Simulation summary

1. HfMo2O8 (P-3m1): PBEsol mean electron mass 0.81 m_e
2. Hf$_{2}$TeSe$_{6}$ (P$\bar{3}$1m): LAK mean electron mass 0.78 m_e
3. C$_{10}$CdMn$_{2}$O$_{10}$ (P$\bar{1}$): TASK (remark: doubtful) mean electron mass 3.33 m_e
4. silver hydrogen fluoride (AgHF$_{2}$) (P6$_{3}$/mmc): PBEsol mean electron mass 0.55 m_e
5. K2NiF4-type calcium orthogermanate (I4/mmm), -1.5% (001) biaxial strain: PBEsol mean electron mass 0.44 m_e
6. GaBP$_{2}$ (R3m): r²SCAN mean electron mass 0.36 m_e
7. RaNiCl6 (R-3m): r²SCAN (remark: doubtful: the gap is so narrow that the bands may be inverted) mean electron mass 0.70 m_e
8. Mg$_{2}$CuGaSe$_{4}$ (Aem2): PBEsol mean electron mass 0.12 m_e
9. Al$_{5}$Ga$_{2}$P$_{6}$As (R3m), 4 GPa: PBEsol mean electron mass 0.32 m_e
10. C6H6Se6 (P21/c), on the lattice of C6H6S6: HSE06+D3(BJ) (remark: doubtful) mean electron mass 1.19 m_e
11. Ag$_{2}$HfSSe$_{2}$ (C2/m): WC mean electron mass 0.39 m_e
12. CdSn2O2I2 (C2/m): r2SCAN+rVV10 mean electron mass 0.37 m_e